DFT results

Compound & Case & Method & Remark & +4/+1 trap level above the valence band edge of amorphous InGaZnO$_4$ [eV] \\
\hline
missing O atom with N added, near the boundary of amorphous SiO$_2$ on amorphous InGaZnO$_4$ (model 2) & 1.2 Å into the amorphous InGaZnO4 from interface 1 & TASK & one site in one model; the defect moves or rebonds away from this site; an unsure charge correction; its depth differs with its charge; the same calculation in HSE06 missed its lab check & 1.03 \\